Calculations on ordered Y₃PTe₀.₅S₁.₅ (space group C2/m) with r²SCAN yield a N(E_F) of 0.31 per eV per atom.

With r²SCAN, we obtain for Sc2ZrFe9 (space group R-3m) a N(E_F) of 0.54 per eV per atom.

With r²SCAN, we obtain for Sc4Pd2ZnIn (space group R-3m) a N(E_F) of 0.63 per eV per atom.

With r²SCAN, we obtain for CrU2Se6 (space group P21/c) a N(E_F) of 0.42 per eV per atom.

Calculations on Co₂NbIn (space group Fm3̄m) with r²SCAN yield a N(E_F) of 0.21 per eV per atom.

With r²SCAN, we obtain for Sr3AuSn3 (space group C2/m) a N(E_F) of 0.28 per eV per atom.

With r²SCAN, we obtain for MgTaZn₂ (space group P4/mmm) a N(E_F) of 0.27 per eV per atom.

With r²SCAN, we obtain for BaHgIn₃ (space group I4mm) a N(E_F) of 0.38 per eV per atom.

Calculations on Ba₃Rh₄In₄ (space group I4̄3m) with r²SCAN yield a N(E_F) of 0.80 per eV per atom.

With r²SCAN, we obtain for Mg₁₄TiCu (space group P6̄m2) a N(E_F) of 0.40 per eV per atom.

Calculations on NbRhPd₂ (space group I4/mmm) with r²SCAN yield a N(E_F) of 0.46 per eV per atom.

With r2SCAN+U, we obtain for Mn₃ReO₆ (space group P1) a N(E_F) of 0.055 per eV per atom.

Calculations on CrB-type HfAl with r²SCAN yield a N(E_F) of 0.51 per eV per atom.

With r²SCAN, we obtain for Ru₂PdZn₉ (space group P4/mmm) a N(E_F) of 0.50 per eV per atom.

With r²SCAN, we obtain for Nb6VW2 (space group C2/m) a N(E_F) of 1.10 per eV per atom.

With r²SCAN, we obtain for Y₂Ru₃Ga (space group R3̄m) a N(E_F) of 0.60 per eV per atom.